Within HSE06 + SOC, holes in the valence band of CdInAsS [R3m] is found to have a highest power factor over relaxation time (300 K) of 4.4 ×10¹⁰ W/(m K² s), a highest power factor over relaxation time (600 K) of 15 ×10¹⁰ W/(m K² s) and a highest power factor over relaxation time (900 K) of 30 ×10¹⁰ W/(m K² s). Within DFT (r2SCAN), Ag2FeSiS4 [Pc] (at 300 K) is found to have a lattice thermal conductivity (a) of 0.69 W/(m K), a lattice thermal conductivity (b) of 0.55 W/(m K) and a lattice thermal conductivity (c) of 0.66 W/(m K). barite-type CaSO₄ [Pnma] was studied in hybrid DFT (HSE06), where its electronic permittivity equals 2.65, its refractive index equals 1.63, its birefringence equals 0.020, its reflectance below the gap equals 0.057 and its electronic polarisability equals 5.99 Å³ per formula unit. Measurements on CaSO4 (Cmcm) find a refractive index of 1.59 (pigment). Measurements on CaSO4 (anhydrite, Cmcm) find an electronic permittivity of 2.5 (polycrystal, at optical frequencies) and a size of the birefringence of 0.044 (at 589 nm). SrSm₂Al₂O₇ [I4/mmm] was studied in DFT (r2SCAN), where its mean phonon frequency (Sr) equals 149 cm-1, its mean phonon frequency (Sm) equals 146 cm-1, its mean phonon frequency (Al) equals 436 cm-1 and its mean phonon frequency (O) equals 437 cm-1.